Calculated properties

LAK run on tetragonal Al2NiPtCu2 (P4mm, tetragonal) (remark: doubtful: it includes the strain energy of another functional's geometry) finished: energy of formation = -0.28 eV per atom
HSE06 run on tetragonal ZnPd6Mo (P4/mmm, tetragonal) finished: energy of formation = -0.31 eV per atom
LDA run on tetragonal Cd4KSb3 (P4/mmm, tetragonal) finished: energy of formation = -0.11 eV per atom
vdW-DF-cx run on monoclinic Te4AsP3Se2 (Cm, monoclinic) finished: energy of formation = 0.03 eV per atom
r²SCAN+SOC run on trigonal MoSiGe (P3212, trigonal) finished: energy of formation = -0.21 eV per atom
mBEEF run on Ti4RhAg (P4/mmm) finished: energy of formation = -0.40 eV per atom
PET-MAD-S 1.6 (machine-learned potential) run on tetragonal PdKRb2Cl6 (I4/m, tetragonal) finished: energy of formation = -1.60 eV per atom
optB88-vdW run on trigonal Mo3S5Te (P3m1, trigonal) finished: energy of formation = -0.70 eV per atom